formula & system & theory & remark & result \\
\hline
wurtzite-structured Al$_{0.75}$Y$_{0.25}$N(0001) thin film with cobalt (0001) top and bottom electrodes shorted together & 8 cation planes thick, ordered alloy with zigzag chains of the rarer cation, hcp Co strained to fit the film, abrupt single-domain model & HSE06 band edges on the r2SCAN+rVV10 line-up & this method missed its lab check & conduction-band offset from the electrode Fermi level (P away from the interface) 1.52 eV; n-type Schottky barrier with polarisation pointing towards the interface 1.81 eV; hole Schottky barrier height with polarization pointing away from the interface 2.52 eV; hole barrier height for polarization directed toward the interface 2.22 eV \\
shorted capacitor of wurtzite Al0.67Sc0.33N (0001) on Mo(110) and under Ru(0001) & 8 cation planes thick, ordered alloy with zigzag chains of the rarer cation, bcc Mo and hcp Ru strained to fit the film, abrupt single-domain model, polarized toward the top interface & PBEsol on r2SCAN+rVV10 geometries & the same calculation in HSE06 missed its lab check & conduction-band offset from the electrode Fermi level (P away from the interface) 0.84 eV; n-type Schottky barrier with polarisation pointing towards the interface 1.34 eV; hole Schottky barrier height with polarization pointing away from the interface 2.03 eV; hole barrier height for polarization directed toward the interface 1.53 eV \\
short-circuited Ru(0001)/Pca2_1-HfO$_2$(111)/Ru(0001) heterostructure & 6 cation planes thick, hcp Ru strained to fit the film, abrupt single-domain model, polarization counted from cubic fluorite, with 1 O removed for each outermost cation at its top interface, polarized toward the top interface & r2SCAN+rVV10 & the same calculation in HSE06 missed its lab check & conduction-band offset from the electrode Fermi level (P away from the interface) 1.97 eV; n-type Schottky barrier with polarisation pointing towards the interface 1.59 eV; hole Schottky barrier height with polarization pointing away from the interface 2.93 eV; hole barrier height for polarization directed toward the interface 3.31 eV \\
a shorted capacitor of wurtzite AlN (0001) between HfN(110) electrodes & 8 cation planes thick, rock-salt HfN strained to fit the film, abrupt single-domain model & TASK on r2SCAN+rVV10 geometries & the same calculation in HSE06 missed its lab check & conduction-band offset from the electrode Fermi level (P away from the interface) 3.57 eV; n-type Schottky barrier with polarisation pointing towards the interface 2.32 eV; hole Schottky barrier height with polarization pointing away from the interface 2.41 eV; hole barrier height for polarization directed toward the interface 3.66 eV \\
polar tetragonal (P4mm) PbTiO$_3$(001) slab between the (001) faces of two short-circuited gold electrodes & 17 cation planes thick, ending in PbO, fcc Au strained to fit the film, abrupt single-domain model & PBEsol with a finer k-mesh on r2SCAN+rVV10 geometries & the same calculation in HSE06 missed its lab check; the electrode is strained by up to 5.7% & conduction-band offset from the electrode Fermi level (P away from the interface) 1.36 eV; n-type Schottky barrier with polarisation pointing towards the interface 0.30 eV; hole Schottky barrier height with polarization pointing away from the interface 0.27 eV; hole barrier height for polarization directed toward the interface 1.33 eV \\
monoclinic P21/c Hf$_{0.5}$Zr$_{0.5}$O$_2$ (001) sandwiched between O-terminated IrO$_2$(100) electrodes under short-circuit conditions & 8 cation planes thick, ordered alloy, clamped to the polar phase's lattice, twofold axis a along the polar phase's long axis, rutile IrO2 strained to fit the film, abrupt single-domain model & r2SCAN+rVV10 & the same calculation in HSE06 missed its lab check & interfacial E$_C$ − E$_F$ (top and bottom average) 2.48 eV; mean VBO of the two electrode interfaces (E$_F$ − E$_V$) 1.88 eV \\
wurtzite Ga$_{0.67}$Sc$_{0.33}$N(0001) capacitor with Ti-terminated TiB$_2$(0001) electrodes under short-circuit boundary conditions & 8 cation planes thick, ordered alloy with zigzag chains of the rarer cation, AlB2-type TiB2 strained to fit the film, single domain & PBEsol on r2SCAN+rVV10 geometries & the same calculation in HSE06 missed its lab check; the electrode is strained by up to 5.3%; an interface reacted; rough, as the potential in the film isn't linear & conduction-band offset from the electrode Fermi level (P away from the interface) 0.66 eV; n-type Schottky barrier with polarisation pointing towards the interface 1.00 eV; hole Schottky barrier height with polarization pointing away from the interface 2.33 eV; hole barrier height for polarization directed toward the interface 1.99 eV \\
(001)-oriented polar orthorhombic ZrO$_2$ (space group Pca2_1) between short-circuited titanium-terminated TiN(111) electrodes & 8 cation planes thick, rock-salt TiN strained to fit the film, abrupt single-domain model, polarization counted from cubic fluorite, with 1/2 F added for each outermost cation at its top interface, polarized away from the top interface & r2SCAN+rVV10 & the same calculation in HSE06 missed its lab check; a band edge is near the Fermi level in r2SCAN+rVV10, so carriers may spill into the film; electrons in the film probably pin an interface's barrier & conduction-band offset from the electrode Fermi level (P away from the interface) 0.75 eV; n-type Schottky barrier with polarisation pointing towards the interface 0.25 eV; hole Schottky barrier height with polarization pointing away from the interface 3.68 eV; hole barrier height for polarization directed toward the interface 4.19 eV \\
short-circuited NiSi$_2$(111)/Zn$_{0.67}$Mg$_{0.33}$O(0001)/NiSi$_2$(111) capacitor with a wurtzite film and Si-terminated electrodes & 8 cation planes thick, ordered alloy with zigzag chains of the rarer cation, fluorite-type NiSi2 strained to fit the film, abrupt single-domain model & PBEsol with a finer k-mesh on r2SCAN+rVV10 geometries & the same calculation in HSE06 missed its lab check; carriers spilled into the film in r2SCAN+rVV10, so barriers and fields reflect a pinned band edge, not the interface & conduction-band offset from the electrode Fermi level (P away from the interface) -0.28 eV; n-type Schottky barrier with polarisation pointing towards the interface -0.32 eV; hole Schottky barrier height with polarization pointing away from the interface 1.91 eV; hole barrier height for polarization directed toward the interface 1.95 eV \\
short-circuited W(110)/Pca2_1-ZrO$_2$(001)/W(110) heterostructure & 8 cation planes thick, bcc W strained to fit the film, abrupt single-domain model, polarization counted from cubic fluorite, with 1/2 O added and 1/2 H added for each outermost cation at its top interface, polarized toward the top interface & RPBE on r2SCAN+rVV10 geometries & the same calculation in HSE06 missed its lab check & conduction-band offset from the electrode Fermi level (P away from the interface) 1.35 eV; n-type Schottky barrier with polarisation pointing towards the interface 1.16 eV; hole Schottky barrier height with polarization pointing away from the interface 2.61 eV; hole barrier height for polarization directed toward the interface 2.80 eV \\
(001)-oriented polar orthorhombic HfO$_2$ (space group Pca2_1) between short-circuited hafnium-terminated HfN(111) electrodes & 8 cation planes thick, rock-salt HfN strained to fit the film, abrupt single-domain model, polarization counted from cubic fluorite & TASK on r2SCAN+rVV10 geometries & the same calculation in HSE06 missed its lab check; the electrode is strained by up to 5.8% & conduction-band offset from the electrode Fermi level (P away from the interface) 1.50 eV; n-type Schottky barrier with polarisation pointing towards the interface 2.24 eV; hole Schottky barrier height with polarization pointing away from the interface 4.37 eV; hole barrier height for polarization directed toward the interface 3.64 eV \\
a shorted capacitor of wurtzite Al0.67Sc0.33N (0001) on Pt(111) and under Pd(111) & 8 cation planes thick, ordered alloy with zigzag chains of the rarer cation, fcc Pt and fcc Pd strained to fit the film, abrupt single-domain model, polarized away from the top interface & spin-polarized r2SCAN+rVV10 on geometries relaxed without spin & the same calculation in HSE06 missed its lab check & conduction-band offset from the electrode Fermi level (P away from the interface) 2.05 eV; n-type Schottky barrier with polarisation pointing towards the interface 2.16 eV; hole Schottky barrier height with polarization pointing away from the interface 1.25 eV; hole barrier height for polarization directed toward the interface 1.14 eV \\
t-PbZr$_{0.5}$Ti$_{0.5}$O$_3$(001) (space group P4mm) between Ni-terminated NiAl(001) electrodes in short circuit & 17 cation planes thick, ending in PbO, ordered alloy, CsCl-type NiAl strained to fit the film, abrupt single-domain model & PBEsol with a finer k-mesh on r2SCAN+rVV10 geometries & the same calculation in HSE06 missed its lab check & conduction-band offset from the electrode Fermi level (P away from the interface) 1.26 eV; n-type Schottky barrier with polarisation pointing towards the interface 0.58 eV; hole Schottky barrier height with polarization pointing away from the interface 1.14 eV; hole barrier height for polarization directed toward the interface 1.82 eV \\
Pd(001)/w-Al$_{0.67}$Sc$_{0.33}$N(0001)/Pd(001) capacitor in short circuit & 8 cation planes thick, ordered alloy with zigzag chains of the rarer cation, fcc Pd strained to fit the film, abrupt single-domain model & RPBE on r2SCAN+rVV10 geometries & the same calculation in HSE06 missed its lab check; the electrode is strained by up to 6.7%; an electrode reconstructed & conduction-band offset from the electrode Fermi level (P away from the interface) 1.79 eV; n-type Schottky barrier with polarisation pointing towards the interface 1.28 eV; hole Schottky barrier height with polarization pointing away from the interface 0.99 eV; hole barrier height for polarization directed toward the interface 1.51 eV \\
short-circuited oxide capacitor of tetragonal PbTiO$_3$ (001) (P4mm) on SrRuO$_3$(001) and under SrVO$_3$(001), both electrodes with SrO termination & 17 cation planes thick, ending in TiO2, cubic perovskite SrRuO3 and cubic perovskite SrVO3 strained to fit the film, abrupt single-domain model, polarized away from the top interface & PBEsol with a finer k-mesh on r2SCAN+rVV10 geometries & the same calculation in HSE06 missed its lab check; carriers spilled into the film in r2SCAN+rVV10, so barriers and fields reflect a pinned band edge, not the interface & conduction-band offset from the electrode Fermi level (P away from the interface) 0.84 eV; n-type Schottky barrier with polarisation pointing towards the interface -0.21 eV; hole Schottky barrier height with polarization pointing away from the interface 0.77 eV; hole barrier height for polarization directed toward the interface 1.82 eV \\